Calculated properties

At the r2SCAN + Kubo-Greenwood on PBEsol geometries level, randomly distributed substitutional Ge on Al sites in CuAl2 (copper dialuminide) in I4/mcm, tetragonal (Al-site fraction 9%, overall site fraction 6.2/100, no phonons, direction-averaged) shows an electrical resistivity in the T → 0 limit of 8.9 μΩ-cm and a ratio of residual resistivity ρ0 to defect content of 1.4 μΩ cm per % of sites.